DFT results

When Fe5Ni (No. 65) is calculated with DFT-r2SCAN, the 3d orbital population per Fe atom (occupied states) is 6.7, the iron 3d band centre (filled states only, Fermi level at zero) is -2.70 eV, the 3d orbital population per Ni atom (occupied states) is 8.7 and the nickel 3d band centre (filled states only, Fermi level at zero) is -3.03 eV.
When Sc3Se2 (No. 166) is calculated with DFT-r2SCAN, the 3d orbital population per Sc atom (occupied states) is 1.9, the scandium 3d band centre (filled states only, Fermi level at zero) is -2.21 eV, the 4p orbital population per Se atom (occupied states) is 4.7 and the selenium 4p band centre (filled states only, Fermi level at zero) is -5.07 eV.
When TiVGaN (No. 164) is calculated with DFT-r2SCAN, the 3d orbital population per Ti atom (occupied states) is 2.7, the titanium 3d band centre (filled states only, Fermi level at zero) is -2.71 eV, the 3d orbital population per V atom (occupied states) is 3.8, the vanadium 3d band centre (filled states only, Fermi level at zero) is -2.59 eV, the 4s orbital population per Ga atom (occupied states) is 1.2 and the gallium 4s band centre (filled states only, Fermi level at zero) is -6.63 eV.
We ran DFT-r2SCAN on BaTeO4 (No. 88) and found that its 2p orbital population per O atom (occupied states) is 5.1 and its centroid of the occupied O 2p PDOS (E_VBM = 0) is -1.40 eV.
We ran r2SCAN+U on Tl2Np3TeO12 (P-1) and found that its 2p orbital population per O atom (occupied states) is 4.6 and its centroid of the occupied O 2p PDOS (E_VBM = 0) is -3.04 eV.
When NaB13C2 (No. 74) is calculated with DFT-r2SCAN, the 2p orbital population per B atom (occupied states) is 2.3, the 2p orbital population per C atom (occupied states) is 3.5 and the centroid of the occupied C 2p PDOS (E_VBM = 0) is -4.43 eV.
We ran DFT-r2SCAN on Ti6Pd5Zn (No. 65) and found that its 3d orbital population per Ti atom (occupied states) is 2.9, its titanium 3d band centre (filled states only, Fermi level at zero) is -1.70 eV, its 4d orbital population per Pd atom (occupied states) is 9.2, its palladium 4d band centre (filled states only, Fermi level at zero) is -3.81 eV, its 3d orbital population per Zn atom (occupied states) is 9.9 and its zinc 3d band centre (filled states only, Fermi level at zero) is -7.33 eV.
When Sr6YMn(BO3)6 (P-1) is calculated with r2SCAN+U, the 4d orbital population per Y atom (occupied states) is 1.1, the centroid of the occupied Y 4d PDOS (E_VBM = 0) is -3.97 eV, the 3d orbital population per Mn atom (occupied states) is 4.9, the centroid of the occupied Mn 3d PDOS (E_VBM = 0) is -3.82 eV, the 2p orbital population per B atom (occupied states) is 1.0 and the centroid of the occupied B 2p PDOS (E_VBM = 0) is -4.92 eV.
When TlSeO4 (No. 148) is calculated with DFT-r2SCAN, the 6s orbital population per Tl atom (occupied states) is 1.3, the centroid of the occupied Tl 6s PDOS (E_VBM = 0) is -2.74 eV, the 6p orbital population per Tl atom (occupied states) is 0.6, the centroid of the occupied Tl 6p PDOS (E_VBM = 0) is -3.60 eV, the 4p orbital population per Se atom (occupied states) is 1.4 and the centroid of the occupied Se 4p PDOS (E_VBM = 0) is -5.38 eV.
When Rb2PdP2 (No. 63) is calculated with r2SCAN+rVV10, the 4p orbital population per Rb atom (occupied states) is 6.0, the centroid of the occupied Rb 4p PDOS (E_VBM = 0) is -12.16 eV, the 4d orbital population per Pd atom (occupied states) is 9.2, the centroid of the occupied Pd 4d PDOS (E_VBM = 0) is -2.70 eV, the 3p orbital population per P atom (occupied states) is 3.9 and the centroid of the occupied P 3p PDOS (E_VBM = 0) is -2.75 eV.
When Gd3ONS2 (No. 12) is calculated with DFT-r2SCAN, the 5d orbital population per Gd atom (occupied states) is 1.6, the centroid of the occupied Gd 5d PDOS (E_VBM = 0) is -2.83 eV, the 4f orbital population per Gd atom (occupied states) is 7.1, the centroid of the occupied Gd 4f PDOS (E_VBM = 0) is -3.31 eV, the 2p orbital population per O atom (occupied states) is 4.8 and the centroid of the occupied O 2p PDOS (E_VBM = 0) is -2.79 eV.
When La3Mg7Ga4 (No. 12) is calculated with DFT-r2SCAN, the 4p orbital population per Ga atom (occupied states) is 3.2 and the gallium 4p band centre (filled states only, Fermi level at zero) is -1.70 eV.
When Rb2Pu2SnSe6 (C2/m) is calculated with r2SCAN+rVV10, the 4p orbital population per Rb atom (occupied states) is 6.0, the rubidium 4p band centre (filled states only, Fermi level at zero) is -11.52 eV, the 6d orbital population per Pu atom (occupied states) is 2.0, the 5f orbital population per Pu atom (occupied states) is 5.3, the plutonium 5f band centre (filled states only, Fermi level at zero) is -0.81 eV and the 5s orbital population per Sn atom (occupied states) is 1.3.
When CeNiGa2 (No. 65) is calculated with DFT-r2SCAN, the 5d orbital population per Ce atom (occupied states) is 2.2, the cerium 5d band centre (filled states only, Fermi level at zero) is -2.22 eV, the 4f orbital population per Ce atom (occupied states) is 1.1, the cerium 4f band centre (filled states only, Fermi level at zero) is -0.34 eV, the 3d orbital population per Ni atom (occupied states) is 8.8 and the nickel 3d band centre (filled states only, Fermi level at zero) is -2.03 eV.
When K3ReO2(CN)4 (No. 2) is calculated with DFT-r2SCAN, the 2p orbital population per O atom (occupied states) is 4.8, the centroid of the occupied O 2p PDOS (E_VBM = 0) is -2.63 eV, the 2p orbital population per N atom (occupied states) is 3.6 and the centroid of the occupied N 2p PDOS (E_VBM = 0) is -2.99 eV.
We ran r2SCAN+rVV10 on Rb2K5O2I3 (No. 139) and found that its 4p orbital population per Rb atom (occupied states) is 6.0, its centroid of the occupied Rb 4p PDOS (E_VBM = 0) is -11.78 eV, its 3p orbital population per K atom (occupied states) is 6.0, its centroid of the occupied K 3p PDOS (E_VBM = 0) is -13.98 eV, its 2p orbital population per O atom (occupied states) is 5.4 and its centroid of the occupied O 2p PDOS (E_VBM = 0) is -0.41 eV.
When Tl4N2Br5 (No. 12) is calculated with r2SCAN+rVV10, the 4p orbital population per Br atom (occupied states) is 5.3 and the bromine 4p band centre (filled states only, Fermi level at zero) is -1.98 eV.
We ran DFT-r2SCAN on ZrV2Ga2 (No. 139) and found that its 4p orbital population per Ga atom (occupied states) is 2.5 and its gallium 4p band centre (filled states only, Fermi level at zero) is -2.71 eV.
We ran r2SCAN+rVV10 on K3CeU2S6 (C2/m) and found that its 5f orbital population per U atom (occupied states) is 3.1, its centroid of the occupied U 5f PDOS (E_VBM = 0) is -0.48 eV, its 3p orbital population per S atom (occupied states) is 4.8 and its centroid of the occupied S 3p PDOS (E_VBM = 0) is -3.69 eV.
We ran r2SCAN+rVV10 on C11H14O3S2 (No. 4) and found that its 3p orbital population per S atom (occupied states) is 2.8 and its centroid of the occupied S 3p PDOS (E_VBM = 0) is -4.06 eV.
We ran r2SCAN+rVV10 on Cs3PbNp3S8 (No. 166) and found that its 5f orbital population per Np atom (occupied states) is 4.0, its neptunium 5f band centre (filled states only, Fermi level at zero) is -1.22 eV, its 3p orbital population per S atom (occupied states) is 4.7 and its sulfur 3p band centre (filled states only, Fermi level at zero) is -2.83 eV.
We ran DFT-r2SCAN on Y3Mg3Pt2Al (No. 189) and found that its 4d orbital population per Y atom (occupied states) is 2.2, its yttrium 4d band centre (filled states only, Fermi level at zero) is -2.15 eV, its 5d orbital population per Pt atom (occupied states) is 9.1, its platinum 5d band centre (filled states only, Fermi level at zero) is -3.37 eV, its 3p orbital population per Al atom (occupied states) is 3.3 and its aluminum 3p band centre (filled states only, Fermi level at zero) is -2.10 eV.
When HfFe6P4 (No. 187) is calculated with DFT-r2SCAN, the 5d orbital population per Hf atom (occupied states) is 3.2, the hafnium 5d band centre (filled states only, Fermi level at zero) is -3.68 eV, the 3d orbital population per Fe atom (occupied states) is 6.9, the iron 3d band centre (filled states only, Fermi level at zero) is -2.45 eV, the 3p orbital population per P atom (occupied states) is 3.7 and the phosphorus 3p band centre (filled states only, Fermi level at zero) is -5.46 eV.
We ran r2SCAN+U on BiMn2PtO8 (No. 65) and found that its 5d orbital population per Pt atom (occupied states) is 7.5, its platinum 5d band centre (filled states only, Fermi level at zero) is -4.60 eV, its 2p orbital population per O atom (occupied states) is 4.9 and its oxygen 2p band centre (filled states only, Fermi level at zero) is -4.19 eV.
When Cu8ZnIn2 (No. 71) is calculated with DFT-r2SCAN, the 3d orbital population per Cu atom (occupied states) is 9.8, the copper 3d band centre (filled states only, Fermi level at zero) is -3.18 eV, the 3d orbital population per Zn atom (occupied states) is 10, the zinc 3d band centre (filled states only, Fermi level at zero) is -7.66 eV, the 5s orbital population per In atom (occupied states) is 1.3 and the indium 5s band centre (filled states only, Fermi level at zero) is -6.11 eV.
When Ba2MnNbO6 (No. 15) is calculated with r2SCAN+U, the 2p orbital population per O atom (occupied states) is 5.1 and the centroid of the occupied O 2p PDOS (E_VBM = 0) is -2.83 eV.
When TiCu2Ga3 (Cmmm) is calculated with DFT-r2SCAN, the 3d orbital population per Ti atom (occupied states) is 3.1, the titanium 3d band centre (filled states only, Fermi level at zero) is -1.72 eV, the 3d orbital population per Cu atom (occupied states) is 9.7, the copper 3d band centre (filled states only, Fermi level at zero) is -3.46 eV, the 4s orbital population per Ga atom (occupied states) is 1.1 and the gallium 4s band centre (filled states only, Fermi level at zero) is -6.93 eV.
We ran DFT-r2SCAN on RaSrP6 (Cm) and found that its 3p orbital population per P atom (occupied states) is 3.8 and its centroid of the occupied P 3p PDOS (E_VBM = 0) is -4.18 eV.
We ran DFT-r2SCAN on HfTiSnO6 (P42nm) and found that its 5d orbital population per Hf atom (occupied states) is 1.6, its centroid of the occupied Hf 5d PDOS (E_VBM = 0) is -3.49 eV, its 3d orbital population per Ti atom (occupied states) is 1.9, its centroid of the occupied Ti 3d PDOS (E_VBM = 0) is -3.43 eV, its 5s orbital population per Sn atom (occupied states) is 0.6 and its centroid of the occupied Sn 5s PDOS (E_VBM = 0) is -6.72 eV.
We ran r2SCAN+rVV10 on Ba3Au4Sb4 (C2/m) and found that its 5p orbital population per Ba atom (occupied states) is 6.0, its barium 5p band centre (filled states only, Fermi level at zero) is -14.11 eV, its 5d orbital population per Au atom (occupied states) is 9.7, its gold 5d band centre (filled states only, Fermi level at zero) is -5.02 eV, its 5s orbital population per Sb atom (occupied states) is 1.8 and its antimony 5s band centre (filled states only, Fermi level at zero) is -9.82 eV.
We ran DFT-r2SCAN on YAuGa4 (No. 63) and found that its 4d orbital population per Y atom (occupied states) is 2.2, its yttrium 4d band centre (filled states only, Fermi level at zero) is -2.95 eV, its 5d orbital population per Au atom (occupied states) is 9.4, its gold 5d band centre (filled states only, Fermi level at zero) is -6.15 eV, its 4s orbital population per Ga atom (occupied states) is 1.1 and its gallium 4s band centre (filled states only, Fermi level at zero) is -6.64 eV.
We ran r2SCAN+rVV10 on La4BiTeSe2 (P2/m) and found that its 5d orbital population per La atom (occupied states) is 2.1, its 4f orbital population per La atom (occupied states) is 0.2, its lanthanum 4f band centre (filled states only, Fermi level at zero) is -2.04 eV, its 6s orbital population per Bi atom (occupied states) is 1.5, its bismuth 6s band centre (filled states only, Fermi level at zero) is -10.83 eV and its 6p orbital population per Bi atom (occupied states) is 3.7.